DFT (r2SCAN) predicts that tantalum trialuminide (space group I4/mmm, tetragonal) (D0₂₂ structure, uniaxial strain (not stress) normal to (110), lateral lattice constrained) has an in-plane normal stress in the [001] direction at the highest stress (tensile positive, compressive negative) of 9.03 GPa, a normal stress along the in-plane direction transverse to [001] at the highest stress (tensile positive, compressive negative) of 5.84 GPa, a d_min(Ta–Al) at peak stress (neighbor pairs of the unstrained lattice) of 2.71 angstrom, a maximum Ta–Al bond length at peak stress (bonds as defined in the unstrained crystal) of 3.28 angstrom, a minimum Al–Al distance at maximum stress among atoms that are neighbors in the unstrained crystal of 2.71 angstrom and a length of the longest original Al–Al bond at the stress maximum of 3.28 angstrom.

DFT (r2SCAN) gives tungsten carbide (space group P-6m2, hexagonal) (structure type WC, equal biaxial tensile strain parallel to (10-10), stress-free along the normal) (remark: past the first instability in r2SCAN) an in-plane normal stress in the [-12-10] direction at the highest stress (tensile positive, compressive negative) of 55.3 GPa, a normal stress along the in-plane direction transverse to [-12-10] at the highest stress (tensile positive, compressive negative) of 83.7 GPa, a d_min(W–C) at peak stress (neighbor pairs of the unstrained lattice) of 2.21 angstrom and a maximum W–C bond length at peak stress (bonds as defined in the unstrained crystal) of 2.51 angstrom.